Calculated properties

crystal & symmetry & method & calculated bandgap energy [eV] \\
\hline
Cs$_{2}$GeI$_{2}$Br$_{2}$ & I4/mmm, tetragonal & HSE06 hybrid DFT & 1.76 \\
Sr3MgHfO6 & R-3c & r2SCAN meta-GGA & 4.73 \\
sodium barium neptunium oxide NaBa$_{2}$NpO$_{6}$ & Fm$\bar{3}$m, cubic & HSE06 hybrid DFT & 3.15 \\
KSiBO4 & R3 & HSE06 hybrid DFT & 7.15 \\
Th-Ir-In compound ThIr$_{2}$In & P6$_{3}$/mmc, hexagonal & r2SCAN meta-GGA & 0.00 \\
Ac2SeF4 & R3m & r²SCANh & 4.56 \\
LiMnAs & P4/nmm & HSE06 hybrid DFT & 1.38 \\
rubidium scandium telluride RbScTe$_{2}$ & R$\bar{3}$m, rhombohedral & HSE06 hybrid DFT & 1.65 \\
MgF2·3H2O & C2/m & GW (G0W0@r²SCAN) & 10.20 \\
BaMgPt2Ag2 & Cmmm & r2SCAN meta-GGA & 0.00 \\
CoCrO4 & I-4 & HSE06 hybrid DFT & 2.31 \\
LaBN$_{2}$ & R$\bar{3}$c, rhombohedral & r²SCANh & 3.08 \\
Rb5S2Cl & P21/c & HSE06 hybrid DFT & 2.84 \\
Mg(BF4)2 & P21 & DD-r²SCANH & 15.53 \\
lanthanum aluminum hafnium oxide LaAlHfO$_{5}$ & C2/c, monoclinic & DFT (PBE) & 4.59 \\
Na$_{2}$Al$_{2}$Si$_{3}$C$_{5}$ & R3m, rhombohedral & HSE06 hybrid DFT & 1.77 \\